Calculations on KLa2NbO6 (#12) (+1.5% (010) biaxial strain) with LDA yield a computed direct band gap of 3.686 eV. Calculations on AgCu2Rh (#25) with GGA-PBEsol yield an E_form of 0.19 eV per atom.